We ran r2SCAN+rVV10 on r2SCAN geometries on cleavage on the (110) plane of ScN [Fm-3m] (with a stepped cut in a cell of 4.50 × 6.36 Å) (remark: not checked against measurements) and found that its Griffith work of fracture after relaxation (both fracture surfaces together, lowest-energy structure identified by r2SCAN) is 4.74 J m-2.
We ran r2SCAN+rVV10 on r2SCAN geometries on decohesion at a (100) layer of manganese atoms substituting for copper in Cu [No. 225] (Mn areal density 3.92 nm⁻², i.e. 1 per 4 in-plane primitive cells, uncharged cell, interlayer spacing 1.79 Å at the cut) (remark: not checked against measurements) and found that its relaxed work of separation W<sub>sep</sub> (both surfaces combined) is 3.97 J m-2.
We ran PBEsol on rescaled r2SCAN geometries on decohesion between adjacent (11-21) planes in N<sub>4</sub>Si<sub>3</sub> [No. 176] (β-Si3N4-type structure, a corrugated cut whose sides interlock by 0.52 Å, with Si outermost on both sides) (remark: not checked against measurements; a lower structure may be missing; may depend on the slab's thickness) and found that its Griffith work of fracture after relaxation in a 1×1 in-plane cell (both fracture surfaces together) is 5.48 J m-2.
We ran DFT-r2SCAN on decohesion between adjacent (11-20) planes in Al<sub>3</sub>Ni<sub>2</sub> [No. 164] (Ni2Al3-type, both surfaces terminated by Ni and Al, cut at an interlayer spacing of 2.00 Å) (remark: not checked against measurements) and found that its Griffith work of fracture after relaxation in a 1×1 in-plane cell (both fracture surfaces together) is 3.79 J m-2, its rigid W<sub>sep</sub> (both faces together, unrelaxed) is 3.86 J m-2, its theoretical cohesive strength for rigid-block separation is 26.4 GPa, its separation δ at maximum traction is 0.55 Å and its ideal work of separation per severed bond (no relaxation) is 0.51 eV.
We ran DFT-r2SCAN on decohesion between adjacent (100) planes in NTi<sub>2</sub> [No. 136] (anti-rutile-type structure, with a stepped cut in a cell of 3.02 × 9.87 Å) (remark: not checked against measurements; r2SCAN probably overstates the clean faces' magnetism) and found that its Griffith work of fracture after relaxation (both fracture surfaces together, lowest-energy structure identified by r2SCAN) is 5.57 J m-2.
We ran HSE06 on r2SCAN geometries on decohesion between adjacent (111) planes in CdSe [No. 216] (fracture surfaces ending in Cd and Se layers respectively, originally 2.65 Å apart) (remark: not checked against measurements; may depend on the slab's thickness) and found that its Griffith work of fracture after relaxation in a 1×1 in-plane cell (both fracture surfaces together) is 1.959 J m-2.
We ran RPBE on rescaled r2SCAN geometries on decohesion between adjacent (010) planes in Si<sub>2</sub>Zr [No. 63] (C49 structure, axes c < a < b, a cut that shares one atomic plane's atoms between the two sides, with Si outermost on both sides) (remark: not checked against measurements) and found that its Griffith work of fracture after relaxation in a 1×1 in-plane cell (both fracture surfaces together) is 3.15 J m-2.
We ran r2SCAN+rVV10 on r2SCAN geometries on decohesion between adjacent (311) planes in C [No. 227] (cut across the 0.80 Å interlayer gap) (remark: not checked against measurements) and found that its Griffith work of fracture after relaxation in a 1×1 in-plane cell (both fracture surfaces together) is 13.52 J m-2, its rigid W<sub>sep</sub> (both faces together, unrelaxed) is 16.38 J m-2 and its σ<sub>max</sub> of the rigid traction–separation curve (estimated at the r²SCAN peak position) is 190.0 GPa.